Simulation summary

Q: What does r²SCAN+rVV10 give for C4H4BrKN2O3 [P21/c]?
A: The effective mass of electrons is 7.20 m_0.

Q: What does r²SCAN+rVV10 give for BaUHfS6 [P-31c]?
A: The mean atomic volume is 27.9 A^3/atom.

Task: estimate the DFT-r2SCAN result for Ta3RuAl2C [Fd-3m].
Answer: K0 243 GPa

Q: What does r²SCAN+U+rVV10 give for cesium tetraiodoferrate(III) [P21/c]?
A: The maximum sphere-projected spin moment is 3.82 μB and the relative energy of the lowest-lying non-altermagnetic spin structure (lowest altermagnet taken as zero) is -7.8 meV per magnetic atom.

Task: estimate the DFT-r2SCAN result for ScHf2Zr [R3m].
Answer: 3d-projected electron count per Sc site in the occupied bands 1.8, occupied Sc 3d band center relative to the Fermi level -1.00 eV, 5d-projected electron count per Hf site in the occupied bands 3.1, occupied Hf 5d band center relative to the Fermi level -1.36 eV, 4d-projected electron count per Zr site in the occupied bands 3.1 and occupied Zr 4d band center relative to the Fermi level -1.51 eV

Task: estimate the r²SCAN shifted to the HSE06 gap+SOC result for KLiBi2F8 [P-1].
Answer: refractive index in the long-wavelength limit 1.67, high-frequency dielectric constant 2.79, refractive index at a wavelength of 589 nm 1.70, zero-frequency electronic birefringence Δn(0) 0.037, birefringence value (Δn) at λ = 589 nm 0.041 and V-number 35

Q: What does DFT-r2SCAN give for RaNb2F11 [Ibam]?
A: The plasma energy is 0.37 eV, the vF,rms is 1.18 ×10⁵ m/s, the bulk resistivity × electron mean free path is 437 ×10⁻¹⁶ Ω m², the min. plasma freq. is 0.05 eV, the largest intraband plasma frequency is 0.59 eV and the ρλ product along the best axis is 186 ×10⁻¹⁶ Ω m².

Q: What does DFT-r2SCAN give for YPd2Sn2 [I4/mmm]?
A: The worst-axis ρ0λ is 15.6 ×10⁻¹⁶ Ω m².

Q: What does DFT-r2SCAN give for TmFe6Sn6 [P6/mmm]?
A: The nearest-neighbour Fe–Fe distance is 2.70 Å, the closest Fe–Sn contact distance is 2.70 Å and the closest Tm–Sn contact distance is 3.00 Å.

Task: estimate the DFT-r2SCAN result for Pd7InBi2As2 [C2/m].
Answer: As quadrupolar coupling magnitude 49.2 MHz and max. NQR freq. (As) 24.6 MHz

Q: What does DFT-r2SCAN give for Y2Ir3PtGe4 [P-4m2]?
A: The plasma energy is 3.92 eV, the vF,rms is 5.59 ×10⁵ m/s, the bulk resistivity × electron mean free path is 18.4 ×10⁻¹⁶ Ω m², the min. plasma freq. is 2.09 eV, the largest intraband plasma frequency is 4.57 eV and the ρλ product along the best axis is 13.5 ×10⁻¹⁶ Ω m².

Task: estimate the DFT-r2SCAN result for CaMg3Sn2 [C2/m].
Answer: ⟨q_Bader⟩(Ca) 1.41 e, ⟨q_Bader⟩(Mg) 1.41 e and ⟨q_Bader⟩(Sn) -2.83 e

Q: What does r²SCAN+U give for Ga2CrSbO8 [Cmmm]?
A: The C44 is 116 GPa, the C55 is 125 GPa and the C66 is 51.9 GPa.

Q: What does r²SCAN+rVV10 give for the 57Fe Mössbauer spectrum of C20H18FeO [P21]?
A: The Fe Mössbauer shift δ (w.r.t. alpha-Fe) is 0.39 mm/s, the electric quadrupole splitting at the iron nucleus is 1.93 mm/s, the EFG tensor eigenvalue Vzz for Fe is 11.6 ×10²¹ V/m² and the iron electric field gradient (EFG) asymmetry parameter is 0.05.

Q: What does DFT-r2SCAN give for TaNi9Si2 [P4/mmm]?
A: The 5d-projected electron count per Ta site in the occupied bands is 4.1, the occupied Ta 5d band center relative to the Fermi level is -4.09 eV, the 3d-projected electron count per Ni site in the occupied bands is 8.9, the occupied Ni 3d band center relative to the Fermi level is -2.52 eV, the 3p-projected electron count per Si site in the occupied bands is 3.1 and the occupied Si 3p band center relative to the Fermi level is -5.28 eV.

Q: What does DFT-r2SCAN give for Lu5Ru2O12 [C2/m]?
A: The maximum sphere-projected spin moment is 0.80 μB.